crystal; symmetry; theory; remark; result
alpha-GeTe(01-12) slab; -; r²SCAN+rVV10; -; surface formation energy 0.37 J/m^2
As2 Co1 O6(10-11) slab; P-31m, #162; DFT (r2SCAN); -; surface formation energy 1.03 J/m^2
CuC4H4O4·H2O; Pmn2_1, #31; derived from the RPA on the spins' coupling (on r²SCAN+U's orbitals); too small to rank the orders; EFM − E_AFM for the lowest antiparallel configuration (RPA) 0.0 meV per magnetic atom
F9 O1 P1 Se1; Pnma, #62; diffusion Monte Carlo on cohesion (with LDA's fixed nodes, against r²SCAN+rVV10); -; DMC correction to E_coh -0.20 eV/atom
O8 Sr1 V3; C2/m, #12; DFT (HSE06); -; HSE06 band gap before the G0W0 quasiparticle correction 2.41 eV
Ni23B6; Fm-3m; DFT (r2SCAN); -; magnetic moment 0.00 μB/atom
3R-AgScO2; -; r²SCAN+rVV10; -; ΔEf -2.53 eV/atom
Cu2 Ni1 O3; Pmmn, #59; r²SCAN+DMFT at 600 K, paramagnetic; -; "largest single-axis instantaneous local moment from dynamical mean-field theory 1.90 Bohr magnetons; largest screened local moment along one axis from paramagnetic DMFT 1.86 Bohr magnetons; DMFT band gap in the paramagnetic phase 3.0 eV"